Simulation summary

## bare Cu(111), reaction [C4H9S]* + AlH3(NMe3) → H* + [C4H9S]AlH2(NMe3) (AlH3(NMe3) = trihydrido(trimethylamine)aluminium) at a full inhibitor layer of butanethiol (bound by BuSH → C4H9S* + ½ H2; 6.1 per nm²), less one molecule per cell,, 1.48 nm² cell
rev-vdW-DF2//r2SCAN+rVV10 results
remark: not checked against measurements; the top may be a constrained point on the way into the layer
transition-state energy (relative to the separated reactants): 0.09 eV

## Si(100)-(2×1), with one NH2 and one H on each dimer, and every NH2 on the same side of the row, bis(cyclopentadienyl)ruthenium adsorbed, 1.18 nm² cell
r2SCAN+rVV10 results
shortest distance from the molecule's Ru to the surface's H: 2.75 Å

## a-HfO2 slab with 6.7 surface OH per nm², reaction [C4H9S]* + Y(MeCp)3 → MeCp* + [C4H9S]Y(MeCp)2 (Y(MeCp)3 = tris(methylcyclopentadienyl)yttrium) at a full inhibitor layer of butanethiol (bound by BuSH + OH* → C4H9S* + H2O; 3.3 per nm²), at a gas pressure of 10 Pa, in a 1.19 nm² simulation cell
transition-state theory on ωB97M-V//r2SCAN+rVV10 results
remark: not checked against measurements; crowded by its periodic images; from a constrained structure, not a true saddle; in the adsorbed product the ligand only bridges to the surface; one patch of a glass that a learned potential made; with estimated vibrations
log10 of the net rate per site in s⁻¹, ignoring competing reactions (150 °C): -7.2
log10 of the net rate per site in s⁻¹, ignoring competing reactions (250 °C): -5.0
log10 of the net rate per site in s⁻¹, ignoring competing reactions (350 °C): -4.1

## bare TiN(100), Mo(CO)6 adsorbed on a full inhibitor layer of pyridine (bound by pyridine → C5H4N* + ½ H2; 4.5 per nm²), 1.78 nm² cell
r2SCAN+rVV10 results
remark: its electronic state is in doubt
shortest distance from the molecule's O to an inhibitor's H: 2.39 Å
height of the precursor's Mo above the undisturbed layer's top heavy atom: 3.2 Å
net Bader charge of the adsorbed molecule: -0.14 e

## clean (110) surface of tungsten, reaction AlMe2(OiPr) → AlC4H10O* + CH3* (AlMe2(OiPr) = isopropoxodimethylaluminium) at a full inhibitor layer of butanethiol (bound by BuSH → C4H9S* + ½ H2; 6.1 per nm²), less one molecule per cell,, at a gas pressure of 10 Pa, in a 1.48 nm² simulation cell
transition-state theory on rev-vdW-DF2//r2SCAN+rVV10 results
remark: not checked against measurements; from a constrained structure, not a true saddle; the inhibitors move aside, over an unknown barrier; the product can fall back, so it assumes a further step that takes 1 s; the reference layer relaxed to a lower form; the top may be a constrained point on the way into the layer; with estimated vibrations
log10 of the net rate per site in s⁻¹, ignoring competing reactions (150 °C): -12.8
log10 of the net rate per site in s⁻¹, ignoring competing reactions (250 °C): -13.3
log10 of the net rate per site in s⁻¹, ignoring competing reactions (350 °C): -13.6

## clean (111) surface of platinum, reaction HfCl4 → HfCl3* + Cl* at a full inhibitor layer of pyridine (bound by pyridine → C5H4N* + ½ H2; 4.2 per nm²), less one molecule per cell,, slab cell with a surface area of 1.67 nm²
r2SCAN+rVV10 results
remark: not checked against measurements; the inhibitors move aside, over an unknown barrier; the top may be a constrained point on the way into the layer
transition-state energy (relative to the separated reactants): -0.60 eV
shift of the transition-state energy by the inhibitor (inhibited less uninhibited surface, each at its best site): 1.09 eV

## O-precovered Mo(110) (θ = 0.5 ML, threefold hollows, 2×1 structure), reaction Ru(EtCp)2 → C14H17Ru* + H* (by C-H scission, on the surface's metal atoms; Ru(EtCp)2 = bis(ethylcyclopentadienyl)ruthenium) at a full inhibitor layer of butanethiol (bound by BuSH → C4H9S* + ½ H2; 5.0 per nm²), less one molecule per cell,, slab cell with a surface area of 1.82 nm²
optB88-vdW//r2SCAN+rVV10 results
remark: not checked against measurements; an unconfirmed saddle; the reference layer relaxed to a lower form
transition-state energy (relative to the separated reactants): 1.43 eV
activation barrier (from the adsorbed state): 2.27 eV
shift of the transition-state energy by the inhibitor (inhibited less uninhibited surface, each at its best site): 1.81 eV

## bare Ru(0001), triisobutylaluminium adsorbed on a full inhibitor layer of (dimethylamino)trimethylsilane (bound by SiMe3(NMe2) → SiC5H14N* + ½ H2; 1.9 per nm²), 1.57 nm² cell
r2SCAN+rVV10 results
remark: not checked against measurements; the inhibitors move aside, over an unknown barrier
molecular adsorption energy (negative if bound): -1.13 eV